the reaction Al(C2H5)2Cl* → Al(C2H5)Cl* + C2H5* on Al-terminated Al3Ta(110) by rev-vdW-DF2 (remark: this method puts whole depositions too far uphill) → ΔE of reaction with adsorbates at infinite separation 0.24 eV